Calculated properties

- In2BiS (space group P4/mmm, no. 123): DFT-HSE06 average DOS within approximately ±0.2 eV of the Fermi level 0.290 states/eV per atom, mean Fermi speed 10.95 10⁵ m/s
- Ti3Pt (space group Pm-3n, no. 223), +2.25% [110]/[001] shear strain: DFT-PBEsol average DOS within approximately ±0.2 eV of the Fermi level 1.221 states/eV per atom, energy difference ΔE with respect to the unstrained lattice 1.498 meV atom⁻¹, stress in shear 1.341 GPa
- ordered Cu3Si0.5Ge0.5 (space group Pmm2, no. 25), uniaxial strain ε = -2% along [100]: DFT-PBEsol average DOS within approximately ±0.2 eV of the Fermi level 0.273 states/eV per atom, energy difference ΔE with respect to the unstrained lattice 2.663 meV atom⁻¹, longitudinal stress in uniaxial tension (+) or compression (−) -3.465 GPa
- FeCoNi2 (space group Pmm2, no. 25): MS2 average DOS within approximately ±0.2 eV of the Fermi level 0.404 states/eV per atom, spin polarisation near the Fermi level -26.51 %, largest single-site spin moment (m_max) 2.935 μB
- Ba4MgAgSn4 (space group Cm), +4.5% shear strain between [100] and [010]: DFT-PBEsol average DOS within approximately ±0.2 eV of the Fermi level 0.469 states/eV per atom, energy difference ΔE with respect to the unstrained lattice 4.357 meV atom⁻¹, stress in shear 0.934 GPa
- Pt2Pb3Se3Te2 (space group R-3m): r2SCAN-L average DOS within approximately ±0.2 eV of the Fermi level 0.443 states/eV per atom
- V2RuPt3Si4 (space group P-4m2, no. 115), P = 15 GPa: DFT (LDA) average DOS within approximately ±0.2 eV of the Fermi level 0.632 states/eV per atom, spin polarisation near the Fermi level 61.86 %, largest single-site spin moment (m_max) 0.596 μB
- Hf2NbMo3 (space group R-3m, no. 166): DFT-HSE06 average DOS within approximately ±0.2 eV of the Fermi level 0.451 states/eV per atom, shear modulus (VRH average) 73.48 GPa, E_Hill 196.3 GPa, C11 309.5 GPa, C12 157.1 GPa, C13 138.0 GPa